Computed values

Q: What does PBE+D3(BJ) give for Nb2S2TeSe [R3m, no. 160] (biaxial ε∥ = -0.75%, (0001) plane) (remark: doubtful)?
A: The energy relative to the unstrained structure is 1.937 meV atom⁻¹.

Q: What does PET-OMat-S (machine-learned potential) give for NbTi3Si4 [Pmmm] (+1% biaxial strain in the (001) plane)?
A: The cell volume per atom is 15.2 A^3/atom.

Task: estimate the DFT (PBE) result for BaSr2Nb3O9 [P4/mmm] (+0.8% biaxial strain in the (110) plane).
Answer: mean biaxial stress (tension positive) 2.274 GPa

Task: estimate the DFT (PBEsol) result for rocksalt PbTe (biaxial ε∥ = -2%, (001) plane).
Answer: energy relative to the unstrained structure 11.81 meV atom⁻¹ and mean biaxial stress (tension positive) -2.985 GPa

Q: What does DFT (PBEsol) give for GdIn [Pm-3m, no. 221] (with the lattice vectors of CaIn) (remark: doubtful)?
A: The density of states within about 0.2 eV of the Fermi energy is 0.843 states/eV per atom and the spin polarization near the Fermi level is -45.66 %.

Task: estimate the r2SCAN meta-GGA result for Mg3Zn2O5 [R-3m, no. 166] (-4.5% equibiaxial strain in (0001), other strain components zero).
Answer: direction-averaged hole mass mh (harmonic mean) 1.182 mₑ

Q: What does rVV10 give for AlB3N4 [Amm2, no. 38] (under 0.5 GPa)?
A: The cell volume per atom is 10.1 A^3/atom.

Task: estimate the DFT (PBEsol) result for Pb6Se5Te [P-6m2, no. 187].
Answer: formation energy -0.39 eV per atom

Q: What does DFT (PBE) give for sulvanite-type Cu3NbS4?
A: The Poisson's ratio (Voigt–Reuss–Hill average) is 0.237, the vL (polycrystal) is 4.229 km s⁻¹, the polycrystalline shear wave velocity is 2.483 km s⁻¹ and the Debye temperature from elastic constants is 295.2 K.

Q: What does r2SCAN+rVV10 give for NbW2MoSe8 [Pmm2, no. 25]?
A: The lattice parameter a is 3.348 Å, the cell parameter along the b axis is 13.02 Å, the c-axis lattice parameter is 5.799 Å, the volumetric mass density is 7.808 g cm⁻³ and the average nearest-neighbour interatomic distance is 2.539 Å.

Measurements on unstrained MnSi (cubic, P213) find a density of 5.9 g/cm³.
Task: estimate the DFT (PBE) result for B20 MnSi [P213] (-1% biaxial strain in the (001) plane).
Answer: volumetric mass density 6.023 g cm⁻³, average nearest-neighbour interatomic distance 2.278 Å, shortest bond length from Si to its first coordination sphere 2.278 Å, distance from Si to its farthest first-shell neighbor 2.806 Å and strain component in the direction normal to (001) 0.600 %

In the lab, Ni (Fm-3m) shows a band gap of 0 eV (a metal, no gap).
Task: estimate the RPBE result for Ni (fcc (A1) input geometry).
Answer: calculated bandgap energy 0.00 eV